non-crystalline In-Zn oxide of metal composition In:Zn = 2:1, O atom (neighbours In at 2.11 Å (which has 5 O), In at 2.14 Å (5 O), In at 2.16 Å (6 O), Zn at 2.39 Å (5 O)), undefected host, quenched structure no. 7, broadening width 1 eV, energies corrected to reproduce the experimental peak in ZnO
functional: r2SCAN with a full core hole
remark: such values missed their lab check; a learned potential made the glass
E<sub>onset</sub> (O K-edge, σ = 0.25 Mb): 531.37 eV
centroid energy of the O K-edge absorption spectrum between 528 and 548 eV: 538.29 eV
O K-edge NEXAFS peak position (1st of 3): 533.1 eV
hν at the 2nd of 3 O K-edge absorption maxima: 537.2 eV
energy of the 3rd of 3 peaks in the O K-edge XAS spectrum: 539.8 eV

amorphous In-Ga oxide (In:Ga = 1:2), O atom (of a hydroxyl; neighbours Ga at 2.09 Å (which has 5 O), In at 2.23 Å (5 O), In at 2.35 Å (6 O); H at 1.007 Å; 1.01 Å from the defect) at interstitial H (charge +1; as a hydroxyl; nearest metals Ga at 2.3 Å, In at 2.4 Å, In at 2.6 Å, Ga at 2.7 Å and In at 2.9 Å), 1 eV broadening, energy scale calibrated to ZnO's measured peak
functional: r2SCAN with half a core hole
remark: such values missed their lab check; a learned potential made the glass
E<sub>onset</sub> (O K-edge, σ = 0.25 Mb): 533.04 eV
centroid energy of the O K-edge absorption spectrum between 528 and 548 eV: 540.18 eV
O K-edge NEXAFS peak position (1st of 4): 534.3 eV
hν at the 2nd of 4 O K-edge absorption maxima: 536.1 eV
energy of the 3rd of 4 peaks in the O K-edge XAS spectrum: 540.1 eV
energy position of peak 4 of 4 in the O K-edge X-ray absorption near-edge structure: 542.8 eV

a-InGaZnO (In:Ga:Zn = 2:1:1), O atom (neighbours In at 2.09 Å (which has 5 O), In at 2.13 Å (4 O), In at 2.29 Å (6 O), In at 2.30 Å (6 O); 2.55 Å from the defect) at an O vacancy (charge +2; the missing O was bonded to 3 In; nearest metals In at 2.2 Å, In at 2.5 Å, Ga at 2.7 Å, Zn at 2.7 Å and Zn at 2.8 Å), broadening width 1 eV, energies corrected to reproduce the experimental peak in ZnO
functional: r2SCAN with a full core hole
remark: such values missed their lab check; a learned potential made the glass; includes a lasting rearrangement of the glass
E<sub>onset</sub> (O K-edge, σ = 0.25 Mb): 531.28 eV
centroid energy of the O K-edge absorption spectrum between 528 and 548 eV: 538.31 eV
O K-edge NEXAFS peak position (1st of 2): 532.5 eV
hν at the 2nd of 2 O K-edge absorption maxima: 538.7 eV

non-crystalline In-Zn oxide of metal composition In:Zn = 1:3, O atom (neighbours Zn at 1.99 Å (which has 4 O), In at 2.11 Å (6 O), Zn at 2.16 Å (5 O), In at 2.20 Å (6 O)), sample from quench run 5, no defects, structurally rearranged to lower energy, line broadening of 1 eV, absolute energy scale set by the measured peak of ZnO
functional: LAK with a full core hole on r2SCAN geometries
remark: such values missed their lab check; a learned potential made the glass
E<sub>onset</sub> (O K-edge, σ = 0.25 Mb): 531.70 eV
centroid energy of the O K-edge absorption spectrum between 528 and 548 eV: 538.04 eV
O K-edge NEXAFS peak position (1st of 4): 533.4 eV
hν at the 2nd of 4 O K-edge absorption maxima: 535.2 eV
energy of the 3rd of 4 peaks in the O K-edge XAS spectrum: 537.9 eV
energy position of peak 4 of 4 in the O K-edge X-ray absorption near-edge structure: 541.9 eV

non-crystalline Ga-Zn oxide of metal composition Ga:Zn = 1:2, O atom (of those within 4 Å) whose 1s level changes most at an O vacancy (charge +2)
functional: LAK with a full core hole on r2SCAN geometries
remark: such values missed their lab check; a learned potential made the glass; most sites include a lasting rearrangement of the glass
average O K-edge XAS onset for the 6 atoms with 1 Ga and 2 Zn nearest neighbors (σ<sub>abs</sub> = 0.25 Mb, 1 eV broadening, calibrated against the measured peak of ZnO): 531.60 eV
average O K-edge XAS onset for the 10 atoms with 1 Ga and 3 Zn nearest neighbors (σ<sub>abs</sub> = 0.25 Mb, 1 eV broadening, calibrated against the measured peak of ZnO): 532.07 eV
normalized first moment of the O K-edge absorption spectrum over 528–548 eV (1 eV broadening, calibrated to the measured ZnO peak, 31-site average): 538.55 eV
center of gravity of the O K-edge absorption spectrum between 528 and 548 eV (broadened by 1 eV, calibrated against the measured peak of ZnO, lowest of 31 sites): 538.05 eV
highest of 31 site-resolved oxygen K-edge absorption centroids (taken from 528 to 548 eV, spectra broadened by 1 eV and calibrated to the experimental ZnO peak): 539.02 eV
site-to-site scatter of the normalized first moment of the O K-edge absorption spectrum (1σ, 31 sites): 0.23 eV

amorphous In-Ga oxide (In:Ga = 3:1), O atom (neighbours In at 2.10 Å (which has 5 O), In at 2.15 Å (6 O), In at 2.17 Å (6 O)), defect-free, quenched sample 7, 1 eV broadening, energy scale calibrated to ZnO's measured peak
functional: r2SCAN with half a core hole
remark: such values missed their lab check; a learned potential made the glass
E<sub>onset</sub> (O K-edge, σ = 0.25 Mb): 531.13 eV
centroid energy of the O K-edge absorption spectrum between 528 and 548 eV: 538.14 eV
O K-edge NEXAFS peak position (1st of 2): 533.0 eV
hν at the 2nd of 2 O K-edge absorption maxima: 538.5 eV

amorphous In-Ga oxide (In:Ga = 1:5), O atom (neighbours Ga at 1.94 Å (which has 5 O), Ga at 1.95 Å (5 O), In at 2.19 Å (6 O), In at 2.41 Å (5 O)), defect-free, quenched sample 1, 1 eV broadening, energy scale calibrated to ZnO's measured peak
functional: LAK with a full core hole on r2SCAN geometries
remark: such values missed their lab check; a learned potential made the glass
E<sub>onset</sub> (O K-edge, σ = 0.25 Mb): 532.13 eV
centroid energy of the O K-edge absorption spectrum between 528 and 548 eV: 538.70 eV
O K-edge NEXAFS peak position (1st of 3): 534.0 eV
hν at the 2nd of 3 O K-edge absorption maxima: 536.8 eV
energy of the 3rd of 3 peaks in the O K-edge XAS spectrum: 541.5 eV

a-InGaZnO (In:Ga:Zn = 3:2:1), O atom (neighbours Ga at 1.79 Å (which has 4 O), Zn at 2.01 Å (5 O), In at 2.06 Å (5 O)), undefected host, quenched structure no. 6, broadening width 1 eV, energies corrected to reproduce the experimental peak in ZnO
functional: LAK with a full core hole on r2SCAN geometries
remark: such values missed their lab check; a learned potential made the glass
E<sub>onset</sub> (O K-edge, σ = 0.25 Mb): 531.90 eV
centroid energy of the O K-edge absorption spectrum between 528 and 548 eV: 538.57 eV
O K-edge NEXAFS peak position (1st of 4): 533.9 eV
hν at the 2nd of 4 O K-edge absorption maxima: 537.1 eV
energy of the 3rd of 4 peaks in the O K-edge XAS spectrum: 540.2 eV
energy position of peak 4 of 4 in the O K-edge X-ray absorption near-edge structure: 546.1 eV